Computed values

Calculations on AlCl on aluminum-terminated D0₂₃-structured ZrAl3(110) with rev-vdW-DF2 (remark: this method missed its lab check on binding energies; some starts fell apart, so it may be short-lived) yield a harmonic Gibbs free energy of adsorption at 10 Pa and 200 °C of -0.71 eV, a harmonic Gibbs free energy of adsorption at 10 Pa and 300 °C of -0.48 eV and a harmonic Gibbs free energy of adsorption at 10 Pa and 400 °C of -0.25 eV.

Calculations on the reaction O-H* + O-In(OH)2* → (O)2In(OH)* + H2O (condensation; following O-H* + InMe3 → O-InMe2* + CH4 and then O-InMe2* + H2O → O-InMe(OH)* + CH4 and then O-InMe(OH)* + H2O → O-In(OH)2* + CH4; the grafted In is bonded to one O and two OH of the surface) on hydroxylated α-Al2O3(0001), with 15.3 bridging OH per nm² (simulation cell of area 1.37 nm²) with rev-vdW-DF2//r²SCAN+rVV10 (remark: not checked against measurements) yield a ΔE_rxn (to separated products) of 1.25 eV, a reaction energy at the most stable site found, to the separated products of 1.00 eV, a ΔE_r to the adsorbed state, before desorption of 0.61 eV and a volatile by-product desorption energy of 0.64 eV.

With HSE06 ΔSCF, we obtain for a Si atom (bonded to 1 N at 1.84 Å, 2 Si at 2.38 to 2.49 Å and 1 Ge at 2.53 Å; bonded to the added N; 1.8 Å into the Si0.75Ge0.25 from the Si0.75Ge0.25/SiO2 interface at the channel's upper face) at N on Si's site with added H (charge 0; 3.2 Å into the Si0.75Ge0.25 from the Si0.75Ge0.25/SiO2 interface at the channel's upper face) in a stack of HfO2/SiO2/Si0.75Ge0.25(001) (channel strained to Si) (remark: atoms' shifts narrowly missed their lab check; one small model of the interface; the alloy is an ordered stand-in; the frozen core made Si's shifts 12% too large in test molecules) an E_B(Si 2p) − ⟨E_B⟩(Si 2p inside defect-free Si0.75Ge0.25) of 0.97 eV.

With DD-PBE0 on HSE06 geometries, we obtain for a Sb-vacancy complex (Sb_Ge–V_Ge) in Ge-I (at the measured lattice, charge -1, spin 1, about C3v symmetry, nucleus: Ge with 4 Ge at 2.45 to 2.46 Å, 4.24 Å from the atom with the most spin, mean of 3 alike) (remark: the ground state is unsure; probably depends on the cell's size) a spin density integrated over the atom's Voronoi cell of 0.022 electrons.

Calculations on an F atom (bonded to N; one of 3 alike) of intact adsorbed NF3 on bare monoclinic-phase ZrO2 (-111) substrate (at a coverage of 0.75/nm²) with r²SCAN on r²SCAN+rVV10 geometries (remark: at best metastable, as a reacted form is lower; less sure, as electrons probably drifted into a level that the hole pulls down) yield a Bader charge on F in the core-hole state, including the charge of the hole of 0.20 e and a Bader electrons gained by the adsorbate upon core-hole creation (overestimates the charge transfer) of 0.32.

Calculations on an ordered monolayer of the phosphonic acid C2H7O3P (R-PO(OH)2 → RPO3H* + H*, R = ethyl, H* on a surface anion) on clean wz-ZnO(10-10) surface with BEEF-vdW on rev-vdW-DF2 geometries (remark: not checked against measurements; a small difference, which magnifies errors; at one density or more, protons moved, so the layer isn't quite the equation's product) yield a differential reaction energy per molecule from 2.39 to 2.98 molecules/nm² (negative = favorable) of -2.9 eV.

Calculations on the etch step (*Si)(*SiF)2SiF + F2(g) → (*Si)(*SiF)SiF2 + *SiF2 (F2 breaking the Si-Si chain bond) on Si(110) with a single fluorine atom chemisorbed on each first-layer silicon atom (in-plane cell area of 1.25 nm²) with r²SCAN+rVV10 (remark: the molecule's second half may instead land elsewhere or escape) yield an outward supercell dipole with surface-bound products minus that of the starting surface of -0.03 e Å.

With r2SCAN, we obtain for an In atom (with a share of the trapped electrons; neighbours O at 2.13, 2.26, 2.32, 2.33 and 2.60 Å; nearest metal In at 2.93 Å; 2.01 Å from the defect) at an O vacancy with one H 4.2 Å away (charge -1; as H on metal; the missing O was bonded to 2 In, 1 Ga and 1 Zn; the metals nearest to the vacant site are In at 1.6 Å, In at 2.0 Å, Zn at 2.2 Å, Ga at 3.3 Å and Ga at 3.4 Å) in amorphous InGaZnO4 (a-InGaZnO4) (remark: such values missed their lab check, which had only other elements; a learned potential made the glass; metals trap two of the electrons, and in HSE06 such forms are almost never as stable as charge +1) a ¹¹⁵In quadrupolar coupling constant C_Q of -271 MHz and a η (EFG) of 0.82.